DFT results

Formula	Case	Theory	Remark	Transition level below conduction band (+2/0) [eV]	Transition level above valence band (+2/0) [eV]
peroxide defect formed by hole self-trapping (charge state +2) in a-InGaZnO4 (cooling rate 3 K/ps)	on atoms within a few Å of an O site at the top of the valence band, originally bonded to Ga at 1.86 Å, Zn at 2.01 Å, Ga at 2.08 Å, Zn at 2.16 Å	DD-PBE0	a learned potential made the glass; not checked against measurements, and a related check on crystals missed; one site in one model; includes a lasting rearrangement of the glass	2.17	1.33